First-principles data

According to RPBE//rev-vdW-DF2, MoO2Br2 adsorbed on Si-terminated Mo3Si(110) precovered with 17.7 Mo per nm² (1.35 nm² cell) (remark: the same calculation in rev-vdW-DF2 missed its lab check on clean surfaces; it may split as it lands) has an adsorbate binding energy (negative = attractive) of -5.72 eV.
According to r2SCAN+rVV10, tetragonal SrTiO<sub>3</sub>(001) with SrO termination, initially bare, after uptake of 0.8 HCl/nm² (1.21 nm² slab cell) (remark: from a provisional projection) has a mean H-O ICOHP for added H bonded to 1 O of -9.42 eV and an ICOBI-derived mean bond order of H–O bonds formed by added H having 1 O in the first coordination shell of 0.73.
According to rev-vdW-DF2, C<sub>2</sub>H<sub>5</sub> adsorbed on Al-terminated Al<sub>3</sub>Ti(110) precovered with 10.7 C per nm² (slab cell with a surface area of 1.4 nm²) (remark: the surface itself rearranges; the layer rearranges into a lower form than its reference; the layer has a lower arrangement that the search missed; may include a further rebuilding of the surface) has a shortest C–Al bond length between adsorbate and surface of 1.98 Å, a longest C-H bond length in the adsorbate of 1.11 Å and a C–C bond distance in the adsorbate of 1.54 Å.
According to HSE06 on r2SCAN geometries, an O atom (bonded to 2 In and 2 Zn; 3.81 Å from the defect) at interstitial H (charge -1; as H on metal; nearest metals Zn at 1.6 Å, In at 1.9 Å, Zn at 2.1 Å, Zn at 2.6 Å and Zn at 3.2 Å) in amorphous In-Zn-O with In:Zn = 1:2 (remark: such values missed their lab check; a learned potential made the glass; usually not the lowest form at this charge) has a ¹⁷O quadrupole coupling constant (C_Q) of -2.52 MHz.